* Al1 Nb1 O6 Sr2 (space group P4/mmm), uniaxial strain ε = -2% along [001]: HSE06 calculated lowest direct bandgap 2.426 eV, energy relative to the unstrained structure 3.986 meV/atom, stress along the uniaxial loading direction (positive for tension) -5.293 GPa